RPBE predicts that hexagonal CoSn in P6/mmm (CoSn prototype, fully relaxed shear in the (0001)[1̄21̄0] slip system) (remark: the same calculation in r2SCAN missed its lab check) has an ideal shear strength (first peak of the true stress) of 10.2 GPa.
harmonic transition-state theory on rev-vdW-DF2 predicts that the reaction N2O* → NO* + N* on Ru(0001) precovered with 5.9 CH3 per nm² (1.02 nm² cell) (remark: this method missed its lab check on clean surfaces' barriers) has a log10 of the forward rate constant in s⁻¹ (200 °C) of 10.1, a log10 of the forward rate constant in s⁻¹ (300 °C) of 10.5, a log10 of the forward rate constant in s⁻¹ (400 °C) of 10.8, a log10 of the backward rate constant in s⁻¹ (300 °C, per site at unit coverages) of -6.9 and a log10 of the reaction probability per collision from the gas (300 °C, if the layer doesn't block it) of 0.0.
r²SCAN with HSE06 band edges predicts that a molybdenum interstitial (Moᵢ) in ferroelectric LN in R3c (dopant-favourable growth limit, μ_Mo − μ_Mo(elemental) = 0 eV) (remark: a lower state may be missing; not checked against measurements) has a formation energy with Fermi level at valence band top (charge +1) of -1.40 eV.
r²SCAN ΔSCF on HSE06 geometries predicts that an O atom (bonded to 1 H at 1.00 Å and 2 Ge at 1.81 to 2.06 Å; bonded to the added H; 1.9 Å into the amorphous GeO2 from the interface) at interstitial H (charge -1; 1.0 Å into the amorphous GeO2 from the interface) in a stack of GeO₂/Ge(001) interface (remark: atoms' shifts narrowly missed their lab check; one small model of the interface; includes a wider rearrangement of the stack; atoms move off their sites; the H stays a proton, with its electrons on the stack's own atoms) has a core-level O 1s binding-energy shift (relative to the same atom without the defect) of 0.61 eV.
harmonic transition-state theory on RPBE//rev-vdW-DF2 predicts that the reaction Ti(CH3CH(CH3)O)4* → Ti(CH3CH(CH3)O)3(CH3C(CH3)O)* + H* on Si/Ti-terminated C54-TiSi2(131) (axes a < b < c) has a log10 of the forward rate constant in s⁻¹ (200 °C) of -2.1, a log10 of the forward rate constant in s⁻¹ (300 °C) of 0.5, a log10 of the forward rate constant in s⁻¹ (400 °C) of 2.4, a log10 of the backward rate constant in s⁻¹ (300 °C, per site at unit coverages) of 8.4 and a log10 of the reaction probability per collision from the gas (300 °C) of -12.3.
PBEsol ΔSCF on HSE06 geometries gives a Zn atom (bonded to 4 O at 1.98 to 2.22 Å; 2.5 Å from the defect's centre; 1.2 Å into the amorphous Al2O3 from the interface) at N on O's site with added H (charge +5; spin moment 1 μB; 1.1 Å into the amorphous InGaZn4O7 from the interface) in a stack of a-Al₂O₃/a-InGaZn₄O₇ stack (remark: atoms' shifts narrowly missed their lab check; one small model of the interface; includes a wider rearrangement of the stack; atoms move off their sites; includes this model's interface dipole) an initial-state part of the Zn 2p shift (relative to the mean line inside the amorphous InGaZn4O7 without the defect) of 1.59 eV and a final-state (screening) part of the Zn 2p shift (relative to the mean line inside the amorphous InGaZn4O7 without the defect) of 0.35 eV.
DFT (r2SCAN) predicts that Ni segregated to the coincidence interface between Mo(110) and Ti(0001) (interfacial solute density of one atom per 1.05 nm², 15:14 surface cells in coincidence at 0.4°, titanium layer strained by 1.4% and -0.6%) (remark: this method missed its lab check; an idealized interface, with no sites tried inside the Ti; the partner has distorted; may depend strongly on the coverage; the host has moments that may be an artifact) has a Rice-Wang change in the work of separation per solute atom (negative if embrittling) (solute on the Ti fracture surface) of 1.29 eV and a change in the work of separation per area (solute on the Ti fracture surface) of 0.20 J/m².
ωB97X-D3(BJ) gives an intermediate in the gas-phase formation of WO(CH₃)F₃ and Ga(CH₃)₂F from WOF₄ and Ga(CH₃)₃ via ligand exchange (off-path singlet with both the original and the newly formed bonds) a Ga-F distance (bond that the reaction forms) of 2.15 Å and a Ga-F Mayer bond order (bond that the reaction forms) of 0.20.
DD-PBE0 on HSE06 geometries gives nitrogen on the oxygen site neighboring an aluminum vacancy defect (NO–VAl) in theta-aluminum oxide in C2/m (charge +1, spin 1/2, on the Al site with 4 O at a mean 1.77 Å and the O site with 3 Al at a mean 1.83 Å, about C1 symmetry, nucleus: Al with 6 O at 1.85 to 2.00 Å, part of the defect, 2.73 Å from the atom with the most spin) a quadrupole coupling eQVzz/h of ²⁷Al of 6.36 MHz and a net spin on the atom (in its Voronoi cell) of 0.000 electrons.
DFT (r2SCAN) predicts that an O atom (bonded to 1 In and 3 Ga; to 1 In and 2 Ga without the defect; 3.24 Å from the defect) at an O vacancy holding one H (charge -1; as H on metal; the missing O was bonded to 2 In and 1 Ga; nearest metals Ga at 1.5 Å, In at 2.0 Å, In at 2.6 Å, In at 3.2 Å and Ga at 3.2 Å) in amorphous In-Ga oxide (In:Ga = 2:1) (remark: not checked against measurements; a learned potential made the glass; it may ionize in a larger cell; metals trap two of the electrons, and in HSE06 such forms are almost never as stable as charge +1; without the cell's charged background, about 0.2 eV higher per unit of positive charge; with the core hole its sign may differ) has an initial-state O 1s binding-energy shift (relative to its element's mean in the defect-free film) of 0.03 eV and an initial-state O 1s binding-energy shift (relative to the same atom without the defect) of -0.24 eV.
DFT (r2SCAN) predicts that a Ga atom (bonded to 4 O; 3.65 Å from the defect) at interstitial H (charge -1; as H on metal; nearest metals Ga at 1.5 Å, Zn at 2.4 Å, Ga at 2.5 Å, Ga at 2.9 Å and Ga at 3.3 Å) in amorphous gallium zinc oxide with an atomic Ga:Zn ratio of 2:1 (remark: such values missed their lab check; a learned potential made the glass; usually not the lowest form at this charge) has a quadrupole coupling C_Q of ⁷¹Ga of 13.9 MHz and a field-gradient asymmetry η of 0.72.
harmonic transition-state theory on optB88-vdW//rev-vdW-DF2 predicts that *MoOCl₄ → *MoCl₄ + *O on Mo(110) predosed with zinc to 14.3 atoms nm⁻² (slab cell with a surface area of 1.12 nm²) (remark: the same calculation in rev-vdW-DF2 missed its lab check on clean surfaces' barriers; only an estimate, as no saddle converged; may be too fast, as any rise to the separated fragments isn't counted) has a log10 of the forward rate constant in s⁻¹ (200 °C) of -3.9, a log10 of the forward rate constant in s⁻¹ (300 °C) of -1.0, a log10 of the forward rate constant in s⁻¹ (400 °C) of 1.1 and a log10 of the reaction probability per collision from the gas (300 °C) of 0.0.
r²SCAN+rVV10 on rescaled rev-vdW-DF2 geometries predicts that outward diffusion of O at the Si-terminated NbSi2(10-12) surface (the most weakly bound atom of an adsorbed layer of 4.9 O atoms/nm² (5 per cell), with the others left on the surface, from its most stable site 2.15 to 4.3 Å deep to that up to 2.15 Å deep) (remark: not checked against measurements; not the effective barrier, as the route passes a lower minimum that would trap the atom) has an energy of the saddle point relative to the starting site (without zero-point energy) of 0.90 eV.
HSE06 on r²SCAN geometries predicts that AlSb (F-43m) with O on 3.12% of the Sb sites (5.4×10²⁰ cm⁻³) (periodic array of neutral dopants, at the undoped r2SCAN+rVV10 lattice, site symmetry 3m, no spin-orbit coupling) (remark: not checked against measurements) has a dopant scattering potential for electrons (rms matrix element times cell volume, between states 1.02 Å⁻¹ apart and 0.02 eV from the band edge) of 86 eV Å³.
HSE06 ΔSCF on r²SCAN geometries gives scandium on the hafnium site neighboring silicon on the hafnium site (ScHf–SiHf) in monoclinic hafnia in P2₁/c (charge -1, atom: Sc with 7 O at 2.03 to 2.28 Å, part of the defect) (remark: such values missed their lab check, which had only other elements) a core-level Sc 2p binding-energy shift (relative to Sc on Hf's site at charge -1) of 0.31 eV.
optB86b-vdW on r²SCAN geometries predicts that vacancy-assisted yttrium migration in cubic zirconium monocarbide (ZrC) in Fm3̄m (substituting for Zr, as a complex with a vacant Zr site) (remark: the same calculation in r2SCAN missed its lab check; a lower path may be missing) has an activation energy of diffusion at a fixed vacancy concentration of 4.25 eV.
hybrid DFT (HSE06) predicts that nitrogen diffusing interstitially in sphalerite (zinc sulphide) (path: the lowest for long-range travel, charge -1) (remark: not checked against measurements) has a migration barrier of 1.67 eV.
rev-vdW-DF2 gives adsorbed H atom on the Si-terminated (111) surface of NiSi₂ carrying 15.6 preadsorbed Si per nm² (slab cell with a surface area of 1.15 nm²) (remark: this method missed its lab check on clean surfaces) a formation energy (against H2(g)) of -0.15 eV and a change in adsorption energy from the clean surface (positive if weaker) of 0.14 eV.
r²SCAN-D4//ωB97X-D3(BJ) predicts that the gas-phase ligand swap Sb(N(CH₃)₂)3 + SiH₂Cl₂ → Sb(N(CH₃)₂)2Cl + SiH₂ClN(CH₃)₂ (remark: not checked against measurements) has a reaction enthalpy at 298 K of -63.2 kJ/mol.
a mean-field microkinetic model on optB88-vdW//rev-vdW-DF2 (worse than guessing on published processes) gives thermal ALD of HfSi on Si-terminated HfSi(210) (axes b < c < a) from HfBr4, then SiH3Cl (doses: 10 Pa for 2 s then 100 Pa for 10 s, with 5 s purges) (remark: this model missed its lab check; no growth of HfSi; that may be false, as this functional puts deposition too far uphill) a net Hf growth per cycle (100 °C) of 0.00 atoms/nm², a net Si growth per cycle (100 °C) of 0.00 atoms/nm², a net Hf growth per cycle (200 °C) of 0.00 atoms/nm², a net Si growth per cycle (200 °C) of 0.00 atoms/nm², a net Hf growth per cycle (300 °C) of 0.00 atoms/nm² and a net Si growth per cycle (300 °C) of 0.00 atoms/nm².
optB88-vdW//rev-vdW-DF2 gives AlFI₃(ads) → AlI₃(ads) + F(ads) on Al-terminated D023-ZrAl₃(110) (remark: the same calculation in rev-vdW-DF2 missed its lab check; DFT didn't follow the whole path) an activation barrier from the adsorbed reactant of 0.72 eV.
RPBE//rev-vdW-DF2 predicts that the reaction Ru(tmm)(CO)3* → Ru(tmm)(CO)2* + CO* on Al-terminated RuAl(100) precovered with 5.0 C2H5 per nm² (1.61 nm² cell, tmm: trimethylenemethane) (remark: DFT didn't follow the whole path) has an energy of the transition state relative to the gas-phase reactant of 4.71 eV.
HISS + transition-state theory with a kT/h prefactor predicts that an O vacancy near the SiO₂/4H-SiC interface on the polar basal-plane faces (3.1 Å into the amorphous SiO2 from interface 1, the Si face, (0001), of 4H-SiC against SiO2, total charge 0, reaction: Si-Si + a free H atom → Si• + H-Si, or a bridge of H) (remark: one path at one site in one model; the reactants have a lower arrangement; not checked against measurements) has a log10 of the zero-point-corrected forward rate per second (at 125 °C) of -2.7 and a log10 of the zero-point-corrected forward rate per second (at 400 °C) of 3.9.
HSE06-D3(BJ)//r²SCAN+rVV10 predicts that a neutral Al atom on Si's site in clean Si(001)-2×1, strained by −3.0% in its plane (2.22 nm² cell) (remark: r2SCAN+rVV10 missed its lab check; its electronic state is in doubt; may include the trapping of the dopant's carrier) has a segregation energy from the ninth atomic layer to the top atomic layer (negative if favourable) of -1.33 eV, a segregation energy from the ninth atomic layer to the third atomic layer (between the dimer rows) (negative if favourable) of -0.36 eV, a segregation energy from the ninth atomic layer to the fourth atomic layer (between the dimer rows) (negative if favourable) of -0.24 eV and a segregation energy from the ninth atomic layer to the sixth atomic layer (negative if favourable) of -0.05 eV.
rev-vdW-DF2 with HSE06 band edges predicts that Rh on Mg's site in MgZn7Se8 in F-43m (an ordered alloy, with the pure elements as reservoirs) (remark: not checked against measurements) has a formation energy with Fermi level in mid gap of 3.78 eV and a most stable charge with Fermi level in mid gap of 0.00 e.
DFT (r2SCAN) gives an O atom (neighbours Ga at 1.84 Å (which has 4 O), In at 2.12 Å (3 O), Zn at 2.13 Å (4 O), In at 2.21 Å (6 O); 3.18 Å from the defect) at an O vacancy holding one H (charge -1; as H on metal; the missing O was bonded to 3 In; nearest metals In at 1.7 Å, In at 1.7 Å, In at 2.2 Å, Zn at 3.1 Å and Zn at 3.3 Å) in reduced-density amorphous InGaZnO₄ (ρ = 4.75 g cm⁻³) (remark: such values missed their lab check; a learned potential made the glass; it may ionize in a larger cell; metals trap two of the electrons, and in HSE06 such forms are almost never as stable as charge +1) a quadrupole coupling C_Q of ¹⁷O of -1.54 MHz and a field-gradient asymmetry η of 0.16.
RPBE//r²SCAN+rVV10 predicts that the reaction WCl4* → WCl3* + Cl* (further dissociation; following WCl5 → WCl4* + Cl*; the grafted W is bonded to seven Cu of the surface) on clean (111) surface of Cu (in-plane supercell area 0.88 nm²) (remark: not checked against measurements) has a reaction energy of 0.00 eV.
r²SCAN+rVV10 predicts that the band of the bend of OH bonded to Si (the 2nd highest in wavenumber of 3 such; one mode per cell) at the reacting site after the step O-H* + Si(nPr)(OMe)3 → O-Si(OMe)3* + C3H8 on hydroxylated α-cristobalite SiO₂(101) (single silanols, 4.9 OH/nm²) (1.6 nm² per periodic cell) (remark: the product may have lower forms) has a share of the named motion in the band of 77 %.
rev-vdW-DF2 predicts that the reaction Al(iPr-amd)Cl2* → Al(iPr-amd)Cl* + Cl* on Al/Cu-terminated θ-CuAl2(101) (iPr-amd: N,N'-diisopropylacetamidinate) (remark: this method puts whole depositions too far uphill) has a reaction energy (each species adsorbed separately) of -0.26 eV.
DFT (r2SCAN) predicts that molybdenum on the tungsten site neighboring a hydrogen interstitial (Mo_W–Hᵢ) in tungstenite (tungsten disulphide) in P6₃/mmc (2H polytype, at the measured lattice, charge 0, Cs symmetry, local vibrational mode: the 4th highest of 4, mostly of atoms other than the defect's H, in a phonon gap) (remark: its lab check passed, but had no case like this) has a harmonic wavenumber of 239 cm-1, a harmonic wavenumber (D in place of the defect's H) of 233 cm-1 and a harmonic wavenumber (³⁴S in place of ³²S at an S 1.40 Å from the defect's H) of 234 cm-1.
DFT (r2SCAN) gives a Zn atom (with a share of the trapped electrons; neighbours O at 1.96 and 2.01 Å; nearest metal Zn at 2.45 Å; 1.54 Å from the defect) at an O vacancy with one H 3.9 Å away (charge -1; as H on metal; the missing O was bonded to 1 Ga and 3 Zn; the metals nearest to the vacant site are Zn at 1.5 Å, Zn at 1.6 Å, Zn at 1.8 Å, Zn at 2.0 Å and Zn at 3.3 Å) in amorphous Ga-Zn oxide (Ga:Zn = 1:2) (remark: a learned potential made the glass; metals trap two of the electrons, and in HSE06 such forms are almost never as stable as charge +1) a gain of s electrons in the atom's sphere (relative to the same atom without the defect) of 0.11.
LAK on r²SCAN geometries predicts that an In atom (bonded to 6 O; 3.28 Å from the defect) at interstitial H (charge +1; as a hydroxyl; nearest metals In at 2.6 Å, In at 2.6 Å, In at 2.6 Å, In at 2.8 Å and In at 3.2 Å) in amorphous indium gallium oxide with an atomic In:Ga ratio of 3:1 (remark: such values missed their lab check, which had only other elements; a learned potential made the glass; includes a lasting rearrangement of the glass) has a quadrupole coupling C_Q of ¹¹⁵In of 214 MHz.